DFT results

Within LAK on r2SCAN geometries, an In atom (bonded to 6 O; 2.18 Å from the defect) at an O vacancy (charge +2; the missing O was bonded to 4 In; nearest metals In at 2.2 Å, In at 2.2 Å, In at 2.4 Å, In at 2.4 Å and In at 3.0 Å) in amorphous oxide of In and Zn in the atomic ratio 5:1 (remark: such values missed their lab check, which had only other elements; a learned potential made the glass) is found to have a ¹¹⁵In C_Q of -154 MHz.